Simulation summary

We ran r2SCAN on tetragonal Hf₂ZrAuN in P4/mmm and found that its interband ε2 (0.5 eV) is 2.9, its interband ε2 (0.75 eV) is 14, its interband ε2 (1 eV) is 23, its interband ε2 (1.25 eV) is 22, its interband ε2 (1.5 eV) is 16 and its interband ε2 (2 eV) is 21.
When orthorhombic La₂NiN in Cmcm is calculated with r2SCAN, the interband ε2 (0.5 eV) is 35, the interband ε2 (0.75 eV) is 25, the interband ε2 (1 eV) is 20, the interband ε2 (1.25 eV) is 16, the interband ε2 (1.5 eV) is 16 and the interband ε2 (2 eV) is 15.
When monoclinic Y₂RuSn₂ in C2/m is calculated with r2SCAN, the interband ε2 (0.5 eV) is 34, the interband ε2 (0.75 eV) is 26, the interband ε2 (1 eV) is 28, the interband ε2 (1.25 eV) is 25, the interband ε2 (1.5 eV) is 22 and the interband ε2 (2 eV) is 17.
When monoclinic Y₆SnAs₂Se₃ in C2/m is calculated with r2SCAN+rVV10, the interband ε2 (0.5 eV) is 8.6, the interband ε2 (0.75 eV) is 4.8, the interband ε2 (1 eV) is 3.5, the interband ε2 (1.25 eV) is 3.8, the interband ε2 (1.5 eV) is 5.4 and the interband ε2 (2 eV) is 6.9.
When cubic Y₆Al₂N in Fm3̄m is calculated with r2SCAN, the interband ε2 (0.5 eV) is 50, the interband ε2 (0.75 eV) is 44, the interband ε2 (1 eV) is 12, the interband ε2 (1.25 eV) is 25, the interband ε2 (1.5 eV) is 26 and the interband ε2 (2 eV) is 19.
We ran r2SCAN on tetragonal BaAu₂Zn₂ in I4/mmm and found that its interband ε2 (3 eV) is 5.9 and its interband ε2 (5 eV) is 4.9.
We ran r2SCAN on LaMg11Ag in C2/m and found that its interband ε2 (0.5 eV) is 108, its interband ε2 (0.75 eV) is 70, its interband ε2 (1 eV) is 51, its interband ε2 (1.25 eV) is 44, its interband ε2 (1.5 eV) is 39 and its interband ε2 (2 eV) is 17.
When monoclinic Sr₂Au₂Al in C2/m is calculated with r2SCAN, the interband ε2 (0.5 eV) is 82, the interband ε2 (0.75 eV) is 46, the interband ε2 (1 eV) is 30, the interband ε2 (1.25 eV) is 21, the interband ε2 (1.5 eV) is 19 and the interband ε2 (2 eV) is 12.